An F atom (bonded to Si and Ti of the surface) of reacted WF6 (split into F4W (on Si and Ti), F (on Si and Ti) and F (on Ti)) on bare C54-TiSi2(001) (coverage 0.64 per nm²) was studied in r²SCAN on r²SCAN+rVV10 geometries (remark: the thin slab distorts; the surface is metastable, as it has a lower form; other products may be lower), where its ground-state Bader charge of F equals -0.88 e, its Q_Bader of F (final state, incl. core-hole charge) equals -0.13 e and its adsorbate's uptake of Bader electrons in response to core ionisation (overstates the charge transfer) equals 0.28.
Within r²SCAN on r²SCAN+rVV10 geometries, an F atom (bonded to Hf; F-Hf 1.88 Å; one of 3 alike) of intact adsorbed HfF4 on silicon (100) surface in the 2×1 reconstruction with one chlorine atom bonded to each dimer atom (coverage 0.85 per nm²) (remark: at best metastable, as a reacted form is lower) is found to have a ground-state Bader charge of F of -0.67 e, a Q_Bader of F (final state, incl. core-hole charge) of 0.06 e, an adsorbate's uptake of Bader electrons in response to core ionisation (overstates the charge transfer) of 0.12 and a CLS_max − CLS_min for F 1s over like atoms (initial state) of 0.16 eV.
Within r²SCAN on r²SCAN+rVV10 geometries, an F atom (bonded to B; accepting 2 H bonds from N; one of 3 alike) of intact adsorbed BF3 on AlN(0001) with 0.75 ML NH₂ and 0.25 ML NH₃ together capping every top Al atom (coverage 1.00 per nm²) (remark: the slab has an unscreened polarization field) is found to have a ground-state Bader charge of F of -0.85 e, a Q_Bader of F (final state, incl. core-hole charge) of -0.02 e, an adsorbate's uptake of Bader electrons in response to core ionisation (overstates the charge transfer) of 0.14 and a CLS_max − CLS_min for F 1s over like atoms (initial state) of 0.39 eV.
Within r²SCAN on r²SCAN+rVV10 geometries, an F atom (bonded to C, and to Hf of the surface) of intact adsorbed CHF3 on hydroxylated (1̄11) surface of monoclinic HfO₂ with 2.3 terminal and 2.3 bridging OH groups per nm² (coverage 0.76 per nm²) is found to have a ground-state Bader charge of F of -0.68 e, a Q_Bader of F (final state, incl. core-hole charge) of 0.04 e and an adsorbate's uptake of Bader electrons in response to core ionisation (overstates the charge transfer) of 0.10.
Within r²SCAN on r²SCAN+rVV10 geometries, an F atom (bonded to Zn and Ga of the surface) of reacted NF3 (split into FNO (with O from the slab, with no bond to the surface), F (on Ga and Zn) and F (on Ga)) on a-InGaZnO₄ (6.9 OH/nm²) (coverage 0.86 per nm²) (remark: one small patch, and a learned potential made the glass; the surface is metastable, as it has a lower form; other products may be lower) is found to have a ground-state Bader charge of F of -0.76 e, a Q_Bader of F (final state, incl. core-hole charge) of -0.02 e and an adsorbate's uptake of Bader electrons in response to core ionisation (overstates the charge transfer) of 0.27.
F on O's site next to N on O's site in HfZrO4 (Pc) (polar orthorhombic phase, Hf and Zr in alternate (001) planes, charge +2, on the O site with 2 Hf at 2.04 to 2.13 Å and 1 Zr at 2.17 Å and the O site with 2 Zr at 2.04 to 2.16 Å and 1 Hf at 2.13 Å, atom: F with 2 Hf at 2.15 to 2.23 Å, 1 Zr at 2.38 Å and 4 O at 2.51 to 2.71 Å, part of the defect) was studied in r²SCAN, where its ground-state Bader charge of F equals -0.80 e.
An F atom (bonded to C; F-C 1.37 Å; one of 4 alike) of intact adsorbed hexafluorobutadiene on bare CoSi2(111), ending in a Si-Co-Si trilayer (coverage 0.91 per nm²) was studied in r²SCAN on r²SCAN+rVV10 geometries (remark: at best metastable, as a reacted form is lower), where its ground-state Bader charge of F equals -0.66 e, its Q_Bader of F (final state, incl. core-hole charge) equals 0.04 e, its adsorbate's uptake of Bader electrons in response to core ionisation (overstates the charge transfer) equals 0.47 and its CLS_max − CLS_min for F 1s over like atoms (initial state) equals 0.05 eV.
Sn on Ge's site next to interstitial F in diamond-cubic Ge (Fd-3m) (at the measured lattice, charge -1, atom: F with 1 Sn at 2.33 Å and 9 Ge at 2.47 to 2.94 Å, part of the defect) was studied in r²SCAN, where its ground-state Bader charge of F equals -0.86 e.
An F atom (in F5Mo; bonded to Mo; accepting an H bond from O; one of 4 alike) of the adsorbed product of the step O-H* + MoF6 → O-MoF5* + HF on hydroxylated α-Al₂O₃(0001) (15.3 bridging OH/nm²) (coverage 0.73 per nm²) was studied in r²SCAN on r²SCAN+rVV10 geometries (remark: the product may have lower forms; less sure, as electrons probably drifted into a level that the hole pulls down), where its Q_Bader of F (final state, incl. core-hole charge) equals 0.03 e and its adsorbate's uptake of Bader electrons in response to core ionisation (overstates the charge transfer) equals 0.27.
Within r²SCAN, the V_F–V_Ca complex in fluorite CaF₂ (charge -1) is found to have a Bader charge on a single F atom at 2.3 Å from the defect centre of -0.83 e, a F Bader charge averaged over 2 atoms located 2.4 Å from the center of the defect of -0.83 e, a Ca Bader charge averaged over 3 atoms located 3.1 Å from the center of the defect of 1.67 e, a F Bader charge averaged over 3 atoms located 3.2 Å from the center of the defect of -0.83 e, a F Bader charge averaged over 3 atoms located 3.3 Å from the center of the defect of -0.85 e and a Bader charge on a single F atom at 3.8 Å from the defect centre of -0.83 e.
The F–vacancy complex in cubic W (Pm3̄n) (the lowest of the inequivalent W sites, F next to 3 W) was studied in r²SCAN, where its net Bader charge of fluorine equals -0.77 e and its V_Bader(F) equals 8.9 Å^3.
An F atom (in F5W; bonded to W, and to Mo of the surface; one of 4 alike) of the adsorbed product of the step WF6 → WF5* + F* on bare Mo(110) (coverage 0.89 per nm²) was studied in r²SCAN on r²SCAN+rVV10 geometries (remark: the product may have lower forms), where its ground-state Bader charge of F equals -0.69 e, its Q_Bader of F (final state, incl. core-hole charge) equals -0.04 e and its adsorbate's uptake of Bader electrons in response to core ionisation (overstates the charge transfer) equals 0.68.
The Hf_Si–F_O complex in α-quartz SiO₂ (P3₂21) (charge -1, atom: F with 1 Hf at 1.97 Å and 1 O at 2.54 Å, part of the defect) was studied in r²SCAN, where its ground-state Bader charge of F equals -0.77 e.
An F atom (in C4F6; bonded to C; F-C 1.35 Å; one of 2 alike) of reacted octafluorocyclobutane (split into C4F6 (on Ti) and 2 × F (on Ti)) on pristine TiN (100) facet (coverage 0.86 per nm²) was studied in r²SCAN on r²SCAN+rVV10 geometries (remark: other products may be lower), where its ground-state Bader charge of F equals -0.65 e.
Within r²SCAN on r²SCAN+rVV10 geometries, an F atom (no bond to the surface; accepting 3 H bonds from N) of reacted ClF3 (split into ClF2 (with no bond to the surface) and F (on N)) on (0001) surface of β-Si₃N₄ with NH₂ and NH coverages of 6.0 and 6.0 nm⁻² (coverage 0.67 per nm²) (remark: other products may be lower) is found to have a ground-state Bader charge of F of -0.67 e, a Q_Bader of F (final state, incl. core-hole charge) of 0.00 e and an adsorbate's uptake of Bader electrons in response to core ionisation (overstates the charge transfer) of 0.11.
An F atom (in a molecule with no bond to the surface; bonded to Cl; F-Cl 1.69 Å) of intact adsorbed ClF3 on Ir(111)-(2×2) with 0.25 ML of O in fcc sites (coverage 0.98 per nm²) was studied in r²SCAN on r²SCAN+rVV10 geometries (remark: partly dissociated, with a bond stretched by over 18%; at best metastable, as a reacted form is lower; a charge-transfer final state, so the main line may lie higher), where its Q_Bader of F (final state, incl. core-hole charge) equals 0.04 e and its adsorbate's uptake of Bader electrons in response to core ionisation (overstates the charge transfer) equals 0.97.